r2SCAN predicts that Sr_Hf–Ta_Hf in HfO2 in Pca2_1 (remark: the host may rearrange around Sr_Hf–Ta_Hf(+1)) has a metastable (+/0) level relative to the valence band maximum of 0.20 eV.